{"formula": "Zr2MnCu", "sg": "Immm", "xc": "r2SCAN", "N(E) within ~0.4 eV of EF [states/eV per atom]": 0.778, "energy difference ΔE with respect to the P4/mmm arrangement having 33% dissimilar-atom pairs [meV/atom]": 27.02}
{"formula": "Co4RuIrSc2C2", "sg": "I4/mmm", "xc": "r2SCAN", "cell volume per atom [Å3/atom]": 12}